Calculated properties

We ran optB88-vdW on Nb3Si5C8 in P3m1 (remark: doubtful: it includes the strain energy of another functional's geometry) and found that its formation energy from the elements is 0.00 eV/atom.

We ran HSE06 on BaSrZr3O8 (barium strontium zirconium oxide) in Cm and found that its formation energy from the elements is -3.41 eV/atom.

We ran PET-OMat-S (machine-learned potential) on Br1 Co2 Na5 S4 in I4mm and found that its formation energy from the elements is -0.88 eV/atom.

We ran HSE06 on Cd1 Cl6 Ge1 in R-3 and found that its formation energy from the elements is -0.85 eV/atom.

When C10H6As4O4 in Fmmm is calculated with r2SCAN+D3(BJ), the formation energy from the elements is -0.12 eV/atom.

When Cd1 Ge1 Na2 Se3 Te1 in Cm is calculated with r²SCAN, the formation energy from the elements is -0.75 eV/atom.

When Cd1 La2 O2 P2 Zn1 in P-4m2 is calculated with HSE06, the formation energy from the elements is -1.96 eV/atom.

We ran PBEsol on Ba2CaTaS6 (barium calcium tantalum sulfide) in C2/m and found that its formation energy from the elements is -1.58 eV/atom.